DFT results

| formula | space group | system | theory | remark | result |
|---|---|---|---|---|---|
| AlN(0001), with three F for every four top Al atoms | - | surface Al atom (bonded to F and 3 N; 1.7 Å below the adsorbate-free surface's top heavy atom) beside reacted SiH2Cl2 (split into ClH2Si (on Al and F) and Cl (on Al)), coverage 1.00 per nm² | r²SCAN ΔSCF on r²SCAN+rVV10 geometries | its lab check passed, but had no case like this; the slab has an unscreened polarization field; the slab's own field lowers the top's lines by roughly 0.55 eV against the substrate's; its calibration, in a metal, may not carry over; other products may be lower | EB(Al 2p3/2) (adsorbate-free surface E_vac = 0, calibrated to one experimental line) 79.73 eV |
| clean β-Ga2O3 (010) surface | - | ordered monolayer of the sulfonic acid C12H26O3S (R-SO3H → RSO3* + H*, R = dodecyl, H* on a surface anion), 4.37 molecules per nm², 3 per cell | r²SCAN+rVV10 on rev-vdW-DF2 geometries | not checked against measurements; the uncoated surface has a lower, rebuilt form | energy change per molecule on reaction of the gas with the uncoated surface (negative if energy is released) -3.95 eV |
| H-doped Σ9 (114)[1-10] symmetric tilt grain boundary in fcc Rh | - | interstitial, 0.82 solute atoms per nm² | r²SCAN + Landauer transport | this method missed its lab check on pure metals' clean boundaries; may not be converged | excess specific resistance relative to the clean boundary 0.005 fΩ m²; area-normalized resistance 0.414 fΩ m²; mean electron reflection probability 49.6 %; Landauer G/A 1.197 ×10¹⁵ S/m² |
| α-cristobalite SiO2(101) with 4.9 single silanols per nm² | - | O atom (in a molecule with no bond to the surface; bonded to C and P; one of 3 alike) of intact adsorbed PO(OMe)3, coverage 0.61 per nm² | PBEsol ΔSCF on r²SCAN+rVV10 geometries | its lab check passed, but had no case like this | EB(O 1s) (adsorbate-free surface E_vac = 0, calibrated to one experimental line) 539.39 eV; oxygen 1s core-electron binding energy shift (ΔCEBE) from the same level in the substrate 1.45 eV |
| amorphous indium zinc oxide with an atomic In:Zn ratio of 2:1 | - | random atom, defect-free | LAK ΔSCF on r²SCAN geometries | not checked against measurements; a learned potential made the glass | average O 1s binding energy shift of 64 sites with respect to the O average in the defect-free film 0.00 eV; lowest O 1s core-level shift among 64 sites, relative to the mean O 1s binding energy of the defect-free film -0.66 eV; XPS binding-energy shift of O 1s from the oxygen average in the defect-free film (highest value among 64 sites) 0.62 eV; 1σ of the O 1s CLS (N = 64 sites) 0.32 eV; ΔEB(O 1s) averaged over the 4 sites with a first coordination shell of 2 In and 1 Zn, measured from the mean O value in the film without defects -0.30 eV; ΔEB(O 1s) averaged over the 9 sites with a first coordination shell of 2 In and 2 Zn, measured from the mean O value in the film without defects 0.04 eV |
| amorphous Ga-Zn oxide (Ga:Zn = 1:1) | - | Ga atom (bonded to 4 O; 3.60 Å from the defect) at interstitial H (charge -1; as a hydroxyl; nearest metals Zn at 2.4 Å, Zn at 2.5 Å, Ga at 2.6 Å, Ga at 2.8 Å and Zn at 3.0 Å) | r²SCAN | such values missed their lab check; a learned potential made the glass; metals trap two of the electrons; includes a lasting rearrangement of the glass | ⁷¹Ga NMR quadrupolar coupling parameter C_Q -16.3 MHz; quadrupolar asymmetry 0.80 |
| monoclinic HfO2 | - | O-site S complexed with F in an interstitial position, charge 0, spin 1/2, on the O site with 3 Hf at a mean 2.08 Å, about C1 symmetry, nucleus: F with 3 Hf at 2.24 to 2.52 Å, 4 O at 2.38 to 2.55 Å and 1 S at 2.54 Å, part of the defect, 2.54 Å from the atom with the most spin | r²SCAN on HSE06 geometries | this charge is never the stable one; in a test radical the isotropic part was over 25% off the all-electron value | a_iso(¹⁹F) 28.5 MHz; ¹⁹F axial hyperfine parameter (A∥ − a_iso)/2 26.1 MHz |
| C | Fd-3m | Pd on C's site, charge -1, spin 3/2, about Td symmetry, nucleus: C with 4 C at 1.54 Å, 4.62 Å from the atom with the most spin, mean of 4 alike | HSE06 | - | smallest-magnitude principal value of the ¹³C hyperfine tensor 1.47 MHz; middle principal component of the carbon-13 HFC tensor (ordered by magnitude) 1.47 MHz; largest-magnitude principal value of the ¹³C hyperfine tensor 1.83 MHz; core-polarization correction to the ¹³C Fermi-contact hyperfine coupling -0.01 MHz |
| alpha-Al2O3 | - | Al-site La complexed with a vacancy on the O sublattice, net spin 1 μB at charge +3 and 0 μB at charge +2 | HISS | such values missed their lab check | Franck–Condon shift dFC in charge state +3, from the geometry of charge state +2 1.58 eV; Huang–Rhys factor for lattice relaxation after the charge-state change +2 → +3, evaluated in charge state +3 24; ħΩ (charge +3, +3/+2 configuration coordinate) 58 meV; Franck–Condon shift dFC in charge state +2, from the geometry of charge state +3 1.75 eV; Huang–Rhys factor for lattice relaxation after the charge-state change +3 → +2, evaluated in charge state +2 25; ħΩ (charge +2, +3/+2 configuration coordinate) 64 meV |
| reaction Al(CH3CH(CH2)CH3)3* → Al(CH3CH(CH2)CH3)2* + CH3CH(CH2)CH3* on Al-terminated RuAl(100) precovered with 1.2 chd per nm² | - | 1.61 nm² cell, chd: 1,3-cyclohexadiene | rev-vdW-DF2 | this method missed its lab check on clean surfaces' barriers; the path may rise further; only an estimate, as no saddle converged | Ea from the adsorbed reactant 0.10 eV |
| Mo(N(CH3)2)4 adsorbed on Si-terminated tetragonal MoSi2(112) precovered with 3.6 N(CH3)2 per nm² | - | 1.65 nm² cell | rev-vdW-DF2 | this method missed its lab check on clean surfaces; an adsorbed state may be short-lived; it binds differently on the clean surface | change in E_ads with respect to the pristine surface (positive = less strongly bound) 2.42 eV |
| breaking of the Hf-O bond by H3PO4(aq) in hafnium silicate modeled as the cluster Hf(OSiH3)2(OH)-OSiH3 | - | 3 further explicit waters, etchant at 1 mol/L, an alternative to the lowest path found, a path on which the metal first binds the new group | ωB97M-V/SMD//B3LYP-D4 | this method missed its lab check; rough, as a constrained structure stands in for a saddle; the metal has fewer neighbors than in many solids, so may react far more easily than its film; the metal may hold too few waters; ωB97M-V's barriers on metals are below measured ones; forms with a further bridge, which can be much lower, were left out | overall free-energy barrier ΔG‡ (25 °C, largest climb from the reactants or any earlier minimum) 57.0 kJ/mol |
| polar Pca2_1 ZrO2(001) slab between the Ti faces of two TiN(111) electrodes shorted together | - | 8 cation planes thick, rock-salt TiN strained to fit the film, abrupt single-domain model, polarization counted from cubic fluorite, with 1/2 H added for each outermost cation at its top interface, polarized away from the top interface | r²SCAN+rVV10 | not checked against measurements; a band edge is near the Fermi level in r2SCAN+rVV10, so carriers may spill into the film | zero-field out-of-plane polarisation of the structure at the film centre, referenced to the cubic fluorite phase 48.2 μC/cm2; dielectric displacement at the film centre 46.9 μC/cm2 |
| C2H6(ads) → C2H5(ads) + H(ads) on Si-terminated Mo5Si3(110) | - | - | harmonic transition-state theory on optB88-vdW//rev-vdW-DF2 | the same calculation in rev-vdW-DF2 missed its lab check on barriers; the barrier may be too low, as DFT didn't follow the whole path | decadic logarithm of the forward rate coefficient in s⁻¹ at 200 °C 0.6; decadic logarithm of the forward rate coefficient in s⁻¹ at 300 °C 2.3; decadic logarithm of the forward rate coefficient in s⁻¹ at 400 °C 3.5; lg(k_rev/s⁻¹) at 300 °C, site-normalised, unit coverages 1.8; log10 of the reaction probability per gas-surface collision at 300 °C -8.9 |
| AlOs | Pm-3m | Ga impurity, rich limits set by the pure elements or spontaneous vacancies, ignoring other compounds | r²SCAN | this method missed its lab check; this route is in doubt | activation energy for Os-vacancy-mediated diffusion at equilibrium under Os-rich conditions, referenced to the most stable site 4.55 eV; activation energy for Al-vacancy-mediated diffusion at equilibrium under Os-rich conditions, referenced to the most stable site 6.07 eV; activation energy for Os-vacancy-mediated diffusion at equilibrium under Al-rich conditions, referenced to the most stable site 3.39 eV; activation energy for Al-vacancy-mediated diffusion at equilibrium under Al-rich conditions, referenced to the most stable site 8.45 eV |
| Ge-doped ZnO (P63mc, 2.78% of Zn sites substituted, 1.2×10²¹ cm⁻³) | - | periodic array of neutral dopants, at the undoped r2SCAN lattice, site symmetry 3m, no spin-orbit coupling | TASK on r²SCAN geometries | not checked against measurements; another form is close in energy, and other methods may prefer it; the Fermi level is uncertain | EF − EC 1.624 eV |